rhombohedral SrZnCr2O8 (R-3) by r2SCAN meta-GGA -> rms thermal displacement of Sr atoms parallel to c at 298 K 0.141 Å, root mean square atomic displacement (Sr, ⊥ c, 298 K) 0.123 Å, rms thermal displacement of Zn atoms parallel to c at 298 K 0.107 Å, root mean square atomic displacement (Zn, ⊥ c, 298 K) 0.093 Å, rms thermal displacement of Cr atoms parallel to c at 298 K 0.087 Å, root mean square atomic displacement (Cr, ⊥ c, 298 K) 0.082 Å
rhombohedral sodium hydrogen difluoride (R-3m) by r2SCAN meta-GGA -> rms thermal displacement of Na atoms parallel to c at 298 K 0.146 Å, root mean square atomic displacement (Na, ⊥ c, 298 K) 0.143 Å, rms thermal displacement of H atoms parallel to c at 298 K 0.161 Å, root mean square atomic displacement (H, ⊥ c, 298 K) 0.173 Å, rms thermal displacement of F atoms parallel to c at 298 K 0.123 Å, root mean square atomic displacement (F, ⊥ c, 298 K) 0.165 Å
triclinic erbium selenite (P-1) by r2SCAN meta-GGA -> RMS atomic displacement (O, a axis, 298 K) 0.120 Å, b-axis RMS displacement of O at 298 K 0.125 Å, rms thermal displacement of O atoms parallel to c at 298 K 0.108 Å
La3SbN2 (Pmmn) by r2SCAN meta-GGA -> RMS atomic displacement (La, a axis, 298 K) 0.094 Å, b-axis RMS displacement of La at 298 K 0.097 Å, rms thermal displacement of La atoms parallel to c at 298 K 0.097 Å, RMS atomic displacement (Sb, a axis, 298 K) 0.092 Å, b-axis RMS displacement of Sb at 298 K 0.108 Å, rms thermal displacement of Sb atoms parallel to c at 298 K 0.107 Å
Nd3MnAlS7 (P63) by r2SCAN meta-GGA -> rms thermal displacement of S atoms parallel to c at 298 K 0.093 Å, root mean square atomic displacement (S, ⊥ c, 298 K) 0.091 Å
trigonal Ba3Fe2SnO9 (P-3m1) by r2SCAN+U -> rms thermal displacement of Ba atoms parallel to c at 298 K 0.070 Å, root mean square atomic displacement (Ba, ⊥ c, 298 K) 0.070 Å, rms thermal displacement of Fe atoms parallel to c at 298 K 0.062 Å, root mean square atomic displacement (Fe, ⊥ c, 298 K) 0.065 Å, rms thermal displacement of Sn atoms parallel to c at 298 K 0.057 Å, root mean square atomic displacement (Sn, ⊥ c, 298 K) 0.055 Å
monoclinic barium metasilicate (C2/c) by r2SCAN meta-GGA -> RMS atomic displacement (O, a axis, 298 K) 0.101 Å, b-axis RMS displacement of O at 298 K 0.102 Å, rms thermal displacement of O atoms parallel to c at 298 K 0.097 Å
monoclinic Y2Mo4O15 (P21/c) by r2SCAN meta-GGA -> RMS atomic displacement (Y, a axis, 298 K) 0.085 Å, b-axis RMS displacement of Y at 298 K 0.079 Å, rms thermal displacement of Y atoms parallel to c at 298 K 0.084 Å, RMS atomic displacement (Mo, a axis, 298 K) 0.091 Å, b-axis RMS displacement of Mo at 298 K 0.086 Å, rms thermal displacement of Mo atoms parallel to c at 298 K 0.089 Å
monoclinic Zn2Fe3VO8 (C2/m) by r2SCAN+U -> RMS atomic displacement (V, a axis, 298 K) 0.059 Å, b-axis RMS displacement of V at 298 K 0.068 Å, rms thermal displacement of V atoms parallel to c at 298 K 0.061 Å, RMS atomic displacement (O, a axis, 298 K) 0.072 Å, b-axis RMS displacement of O at 298 K 0.071 Å, rms thermal displacement of O atoms parallel to c at 298 K 0.071 Å
orthorhombic Bi2NiO6 (Pnnm) by r2SCAN+U -> RMS atomic displacement (O, a axis, 298 K) 0.091 Å, b-axis RMS displacement of O at 298 K 0.077 Å, rms thermal displacement of O atoms parallel to c at 298 K 0.085 Å
tetragonal HfTi2Pt4Sb4 (I-42m) by r2SCAN meta-GGA -> rms thermal displacement of Sb atoms parallel to c at 298 K 0.071 Å, root mean square atomic displacement (Sb, ⊥ c, 298 K) 0.072 Å
monoclinic cobalt hydroxychloride (C2/m) by r2SCAN+U -> RMS atomic displacement (H, a axis, 298 K) 0.179 Å, b-axis RMS displacement of H at 298 K 0.160 Å, rms thermal displacement of H atoms parallel to c at 298 K 0.173 Å, RMS atomic displacement (Cl, a axis, 298 K) 0.101 Å, b-axis RMS displacement of Cl at 298 K 0.116 Å, rms thermal displacement of Cl atoms parallel to c at 298 K 0.105 Å
K2Se2O7 (C2/c) by r2SCAN meta-GGA -> RMS atomic displacement (O, a axis, 298 K) 0.163 Å, b-axis RMS displacement of O at 298 K 0.166 Å, rms thermal displacement of O atoms parallel to c at 298 K 0.168 Å
orthorhombic AgCoPdO4 (Imma) by r2SCAN+U -> RMS atomic displacement (Ag, a axis, 298 K) 0.102 Å, b-axis RMS displacement of Ag at 298 K 0.082 Å, rms thermal displacement of Ag atoms parallel to c at 298 K 0.092 Å, RMS atomic displacement (Co, a axis, 298 K) 0.059 Å, b-axis RMS displacement of Co at 298 K 0.060 Å, rms thermal displacement of Co atoms parallel to c at 298 K 0.060 Å
orthorhombic neodymium orthoborate (Pnma) by r2SCAN meta-GGA -> RMS atomic displacement (Nd, a axis, 298 K) 0.070 Å, b-axis RMS displacement of Nd at 298 K 0.068 Å, rms thermal displacement of Nd atoms parallel to c at 298 K 0.068 Å, RMS atomic displacement (B, a axis, 298 K) 0.075 Å, b-axis RMS displacement of B at 298 K 0.069 Å, rms thermal displacement of B atoms parallel to c at 298 K 0.073 Å
rhombohedral ordered Hf0.25Zr0.75S2 (R-3m) by r2SCAN+rVV10 -> rms thermal displacement of Hf atoms parallel to c at 298 K 0.138 Å, root mean square atomic displacement (Hf, ⊥ c, 298 K) 0.081 Å, rms thermal displacement of Zr atoms parallel to c at 298 K 0.153 Å, root mean square atomic displacement (Zr, ⊥ c, 298 K) 0.082 Å, rms thermal displacement of S atoms parallel to c at 298 K 0.115 Å, root mean square atomic displacement (S, ⊥ c, 298 K) 0.095 Å